Simulation summary

GGA-PBEsol run on Ge11Sn (No. 6), neutral V(Ge) (site 5 of 11), 24-atom supercell, Sn-rich conditions finished: E_form = 2.40 eV
HSE run on AlHfNiPd (No. 187), neutral Ni(Hf) (14-fold site), relative to the pure elements, supercell of 32 atoms (remark: doubtful: it includes the strain energy of another functional's geometry) finished: E_form = 2.91 eV
GGA-PBEsol run on GaSSe (No. 1), neutral V(S) (3-fold site), relative to the pure elements, supercell of 36 atoms finished: E_form = 2.23 eV
SevenNet-l3i5 (machine-learned potential) run on Sr3Al2SnO9 (P-3m1), neutral H interstitial, 45-atom cell, from the pure elements finished: E_form = -1.59 eV